Simulation summary

According to DD-PBE0 on HSE06 geometries, a C–Sn defect pair (C_{i}–Sn_{Si}) in diamond cubic elemental silicon [Fd-3m, cubic] (charge -1, spin 1/2, about Cs symmetry, nucleus: Si with 4 Si at 2.35 to 2.36 Å, 4.17 Å from the atom with the most spin) (remark: probably depends on the cell's size) has a ∫(ρ↑ − ρ↓) dV over the atom's Voronoi cell of 0.003 electrons.
According to r2SCAN, a Zn atom (bonded to 4 O at 1.88 to 2.06 Å) in InGaZnO4 in a low-density amorphous state at 5.53 g/cm³ (undefected host, quenched structure no. 4) (remark: such values missed their lab check; a learned potential made the glass) has an electric quadrupole interaction constant C_Q(⁶⁷Zn) of -26.4 MHz and an electric field gradient asymmetry parameter of 0.65.
At the r²SCAN-D4//PBE0-D3(BJ) level, the gas-phase reaction SiCl3OCH(CH2N(CH3)2)(CH3) → CH3CHCHN(CH3)CH3 + SiCl3OH (remark: not checked against measurements) shows a reaction enthalpy at 298 K of 44.2 kJ mol⁻¹.
According to PBEsol ΔSCF on r²SCAN+rVV10 geometries, a surface Ru atom (bonded to 6 Al and 4 Ru, and to As of the adsorbate; 0.1 Å above the adsorbate-free surface's top heavy atom) beside intact adsorbed AsH3 on bare RuAl(110) (coverage 1.00 per nm²) (remark: its lab check passed, but had no case like this; at best metastable, as a reacted form is lower) has a Ru 3d5/2 core-level shift with respect to the substrate line of 0.19 eV.
At the LAK ΔSCF on r²SCAN geometries level, a Ga atom (neighbours O at 1.88, 1.91, 1.92 and 2.04 Å; H at 1.74 Å; nearest metal Zn at 2.90 Å; 1.74 Å from the defect) at an O vacancy holding one H (charge +1; as H on metal; the missing O was bonded to 1 In, 1 Ga and 2 Zn; nearest metals Ga at 1.9 Å, Zn at 2.0 Å, In at 2.5 Å, Zn at 2.6 Å and Zn at 3.3 Å) in amorphous In-Ga-Zn-O (In:Ga:Zn = 1:1:4) (remark: not checked against measurements; a learned potential made the glass; without the cell's charged background, about 0.2 eV higher per unit of positive charge) shows an EB(Ga 2p) − ⟨EB(Ga 2p, defect-free film)⟩ of 0.34 eV.
At the HSE06 on r²SCAN+rVV10 geometries level, anatase TiO2:Zn,W (1 Zn and 1 W at Ti sites, 8-formula-unit cell) (relaxed to zero stress, lowest-energy configuration sampled) (remark: the same calculation in r2SCAN+rVV10 missed its lab check; these methods wrongly put other TiO2 phases below rutile) shows a ΔE_tot w.r.t. the rutile-type phase of -92.5 meV per formula unit.
According to DD-r²SCAN + one-dimensional multiphonon theory with HSE06 coupling, an interstitial Au atom (Au_{i}) in β-trisilicon tetranitride (net magnetization 0 μB (q = +1), 1 μB (q = 0)) (remark: from an extrapolated curve; other routes probably dominate; such values missed their lab check badly, and real capture can be far faster) has an electron capture cross section by direct multiphonon emission at 300 K for the defect in charge state +1 of 4.3e-22 cm².
At the r2SCAN level, Si on Ir's site in IrSi [Pnma] (remark: the crystal distorts easily, so it may depend on the cell; may depend on the cell's size) shows a ΔV_rel, 192-site supercell of 2.1 Å^3, a separation between the defect atom and its nearest Si neighbour of 2.46 Å, a displacement of the Si defect atom from its site center of 0.36 Å and a Bader net charge of the silicon atom forming the defect of 0.66 e.
At the B2GP-PLYP-D3(BJ)//ωB97X-D3(BJ) level, gaseous Mo(NtBu) (name: (tert-butylimido)molybdenum) (remark: a ground state's spin is unsure; spin-contaminated) shows a ΔE_elec (quintet − triplet) of 0.27 eV.
At the ωB97X-D3(BJ) level, gaseous MoCl4(NEt2) (name: tetrachloro(diethylamido)molybdenum) shows a minimum Mo–Cl distance between central atom and ligand of 2.253 Å, a longest center-to-ligand Mo–Cl distance of 2.330 Å, a Mo–N interatomic distance of 1.821 Å, a narrowest Cl–Mo–Cl angle of 87 deg, a ∠(Cl–Mo–Cl)_max of 169 deg and a smallest Cl–Mo–N bond angle of 95 deg.
According to r²SCAN+rVV10, the reaction B-C + H2O → B-OH + H-C of one molecule with one B-C bond in Si28B24N54C8H10 model of amorphous SiBCN with 8 at.% hydrogen (at one 1.59 Å bond picked for a low transition state, with the attacked B bonded to 2 N and 1 C, and the leaving C to 3 B and 1 Si at angles of 99°, 116° and 126° to the bond, in the product) (remark: the glass is a bond-switching model) has a net Bader charge of the boron atom under attack of 2.32 e, a partial charge (Bader) on the leaving C of -2.07 e, a Bader charge q of the O from the incoming molecule of -1.44 e and a net atomic charge of the transferred H from Bader analysis of 0.02 e.
According to ωB97X-D3(BJ), gaseous RuCpCl⁻ (doublet, anion of: chloro(cyclopentadienyl)ruthenium) (remark: a ground state's spin is unsure) has a Hirshfeld charge on Ru of 0.10 e, a sum of Hirshfeld atomic charges over the C5H5 ligand of -0.60 e, a Hirshfeld charge on Cl of -0.50 e, a Hirshfeld spin on Ru of 0.80, a sum of Hirshfeld atomic spin populations over the Cp ligand of 0.13 and a Hirshfeld spin on Cl of 0.07.
At the B2GP-PLYP-D3(BJ)//ωB97X-D3(BJ) level, electron-impact dissociative attachment of CF3CHF gas forming C2HF3 and F⁻ (parent molecule: 1,2,2,2-tetrafluoroethyl radical) (remark: not checked against measurements) shows a thermodynamic threshold energy at 0 K of -0.49 eV.
According to r²SCAN molecular dynamics, one impact of a neutral 15 eV He atom on bare W(100) surface (normal impact, aim point at in-plane distances of 1.87 and 1.94 Å from two outermost-layer W atoms, sample at 0 K, depths referenced to the topmost host atom, negative outward) (remark: one trajectory, not a mean) has a projectile's kinetic energy 0.5 fs into the simulation of 14.91 eV, a projectile's kinetic energy 2.9 fs into the simulation of 14.70 eV, a projectile's kinetic energy 5.4 fs into the simulation of 14.18 eV, a projectile's kinetic energy 7.9 fs into the simulation of 13.06 eV, a projectile's kinetic energy 10.6 fs into the simulation of 11.10 eV and a projectile's kinetic energy 13.6 fs into the simulation of 5.54 eV.
At the PBEsol level, polar orthorhombic (Pca21) ZrO2 with Ge on 12.5% of the cation sites, with the dopants clustered on neighbouring sites (stress-free, Zr28Ge4O64 cell) shows an average clamped static dielectric constant of 28.1, a static relative permittivity εr along the long axis a at constant strain of 21.4, a b-axis static k value at fixed strain of 29.3 and a static dielectric constant along the polar c axis at fixed strain of 33.6.
At the r²SCAN-D4//ωB97X-D3(BJ) level, the gas-phase dissociative electron attachment e⁻ + HfF2(NMe2)2 → HfF(NMe2)2 + F⁻ (remark: not checked against measurements) shows a thermodynamic threshold energy at 0 K of 3.62 eV.
At the transition-state theory on r²SCAN+rVV10 level, a Sb adatom on Ru(0001) (remark: this method missed its lab check on barriers) shows a hopping rate per path in the easiest direction at 25 °C of 1.9e+09 s⁻¹, a hopping rate per path in the easiest direction at 100 °C of 7.5e+09 s⁻¹, a hopping rate per path in the easiest direction at 250 °C of 3.6e+10 s⁻¹ and a hopping rate per path in the easiest direction at 400 °C of 8.7e+10 s⁻¹.
According to B2GP-PLYP-D3(BJ)//ωB97X-D3(BJ), gaseous CH2SH (name: sulfanylmethyl radical) (remark: not checked against measurements) has a first vertical ionization energy of 7.59 eV and a first VDE of the corresponding monoanion of 1.20 eV.
According to r²SCAN+rVV10//rev-vdW-DF2, Si/Ti-terminated Ti5Si3(0001) with adsorbed CH3O (remark: the same calculation in rev-vdW-DF2 missed its lab check; run without spin, with rev-vdW-DF2's change with spin added; the program warned about an electronic state) has a formation energy relative to CH4(g), H2O(g) and H2(g) of -1.47 eV.
According to ωB97M-V//r²SCAN+rVV10, TaF5 on partially silylated alpha-cristobalite SiO2(101) with 2.4 OSiMe3 and 2.4 OH per nm² (not dissociated, surface concentration 0.61E14 cm-2) (remark: not checked against measurements; distant slab atoms move, so it may depend on the cell's size; one of several forms of this termination; counts from the monomer, though the vapour can be largely dimers) has an energy of adsorption, negative when adsorption is favorable of -1.23 eV.
According to r²SCAN-D4//ωB97X-D3(BJ), gaseous Si(CH2SiMe3)F3 (name: trifluoro(trimethylsilylmethyl)silane) (remark: not checked against measurements) has a first vertical ionization energy of 10.20 eV and an ionization energy (adiabatic) of 9.37 eV.
At the rev-vdW-DF2 level, vanadium tetraphosphide [C2/c, monoclinic] (remark: not checked against measurements) shows a heat of formation at 298 K from solid vanadium and black phosphorus, with harmonic phonons of -0.384 eV atom⁻¹.
At the scalar-relativistic r²SCAN level, the Be + Rh system (two neutral atoms in free space) (lowest state found, V(r)/(Z_1Z_2e²/4πε_0r)) (remark: not checked against measurements) shows a screening function at an interatomic distance of 0.125 Å of 0.401, a screening function at an interatomic distance of 0.15 Å of 0.348, a screening function at an interatomic distance of 0.2 Å of 0.273, a screening function at an interatomic distance of 0.25 Å of 0.221, a screening function at an interatomic distance of 0.3 Å of 0.177 and a screening function at an interatomic distance of 0.35 Å of 0.141.
According to LAK with a full core hole on r²SCAN geometries, an O atom (neighbours Ga at 1.95 Å (which has 3 O), In at 2.23 Å (6 O), In at 2.23 Å (6 O), In at 2.37 Å (6 O); 2.6 Å from the defect) at an O vacancy (charge 0; the missing O was bonded to 1 In and 2 Ga; nearest metals Ga at 1.7 Å, Ga at 1.7 Å, In at 2.5 Å, In at 2.9 Å and Ga at 3.2 Å) in amorphous In-Ga oxide (In:Ga = 1:1) (1 eV broadening, energy scale calibrated to ZnO's measured peak) (remark: such values missed their lab check; a learned potential made the glass) has a rising-edge energy at 0.25 Mb in the O K-edge absorption spectrum of 531.65 eV, an O K-edge XAS centroid (528–548 eV) of 537.92 eV, an energy position of peak 1 of 2 in the O K-edge X-ray absorption near-edge structure of 532.8 eV and an O K-edge XAS peak position (peak 2 of 2) of 539.1 eV.
According to harmonic transition-state theory on r²SCAN+rVV10//rev-vdW-DF2, the surface reaction SiCl* + H* → HCl* + Si* on the Si-terminated tetragonal MoSi2(112) surface (remark: the same calculation in rev-vdW-DF2 missed its lab check on barriers; the surface itself rearranges) has a lg(kf/s⁻¹) at 200 °C, site-normalised, unit coverages of -4.9, a lg(kf/s⁻¹) at 300 °C, site-normalised, unit coverages of -1.7, a lg(kf/s⁻¹) at 400 °C, site-normalised, unit coverages of 0.5 and a log10 of the reverse rate coefficient in s⁻¹ per surface site at 300 °C, for unit coverages of the reacting species of 8.9.
At the LAK on r²SCAN geometries level, a Zn atom (bonded to 4 O; 3.99 Å from the defect) at interstitial H (charge -1; as H on metal; nearest metals In at 1.8 Å, In at 2.5 Å, In at 2.9 Å, In at 3.2 Å and Zn at 3.3 Å) in amorphous In-Ga-Zn-O (In:Ga:Zn = 2:1:3) (remark: such values missed their lab check; a learned potential made the glass; usually not the lowest form at this charge) shows an electric quadrupole interaction constant C_Q(⁶⁷Zn) of 25.1 MHz.
At the transition-state theory on PBEsol level, an individual Mn atom on an uncovered GaN(10-10) substrate (remark: the same calculation in r2SCAN+rVV10 missed its lab check on barriers; a lower route may have been missed; the prefactor is assumed, and may be tenfold off) shows a hopping rate per path in the easiest direction at 25 °C of 17000 s⁻¹, a hopping rate per path in the easiest direction at 100 °C of 1.1e+06 s⁻¹, a hopping rate per path in the easiest direction at 250 °C of 1.4e+08 s⁻¹ and a hopping rate per path in the easiest direction at 400 °C of 2.2e+09 s⁻¹.
At the r²SCAN+rVV10 level, one He atom in amorphous HfSiO4 (at one cell's bottleneck, in a ring of 3 Hf, 4 Si and 7 O atoms, centred 1.92 Å from the nearest atom of the undisturbed glass, closest contact He to O 2.16 Å) (remark: not checked against measurements; a learned potential made the glass) shows a permeation barrier (highest point on the lowest-barrier path through the glass, relative to the free gas) of 0.71 eV, a migration energy Em (deepest site to the peak of the lowest-barrier path across the glass) of 0.76 eV and a zero-point vibrational energy correction to the permeation barrier height of 0.07 eV.
According to detailed balance with unit sticking on rev-vdW-DF2, CH3Cl adsorbed on Sc/Si-terminated ScSi(010) (axes c < a < b) (remark: this method missed its lab check on binding energies; the program warned about an electronic state) has a log10(kd/s⁻¹) for desorption at 200 °C of 8.8, a log10(kd/s⁻¹) for desorption at 300 °C of 9.8 and a log10(kd/s⁻¹) for desorption at 400 °C of 10.4.
At the RPBE + transition-state theory with r²SCAN vibrations level, the Al vacancy on Al-terminated D022 Al3Nb(110) (ideal cut, lowest-energy termination) (remark: the same calculation in r2SCAN missed its lab check on pure metals' adatoms) shows a log10 of the surface-defect hopping diffusivity in cm²/s at 300 °C, transverse to [-110] of -10.9, a log₁₀ δD (surface mass transport, cm³/s, 100 °C, across [-110], stoichiometric) of -40.0, a log₁₀ δD (surface mass transport, cm³/s, 300 °C, across [-110], stoichiometric) of -29.1 and a log₁₀ δD (surface mass transport, cm³/s, 400 °C, across [-110], stoichiometric) of -26.1.
At the rev-vdW-DF2 level, the reaction CH2C(N)CH2O* → CH2C(N)CHO* + H* on Cu(111) (remark: not checked against measurements) shows a reaction energy E_rxn, non-interacting separate adsorbates of 0.03 eV.
At the optB88-vdW//r²SCAN+rVV10 level, the reaction O-H* + Hf(NMe2)4 → O-Hf(NMe2)3* + HNMe2 (Hf(NMe2)4 = tetrakis(dimethylamido)hafnium) at a full inhibitor layer of iodoethane (bound by EtI → C2H5* + I*; 1.7 per nm²), less one molecule per cell, on amorphous HfO2 film surface with an areal OH density of 6.7/nm² (A = 1.19 nm² per cell) (remark: not checked against measurements; one patch of a glass that a learned potential made; other bonds change too) shows an energy of the transition state with respect to the separated reactants of -1.18 eV, a ΔE‡ (from the adsorbed state) of 0.44 eV, a shift of the transition-state energy by the inhibitor, inhibited less uninhibited surface, each at its best site of 0.83 eV, a reaction energy from the separated reactants to the adsorbed products of -2.31 eV and a reaction energy to the fully separated products, referenced to the separated reactants of -1.54 eV.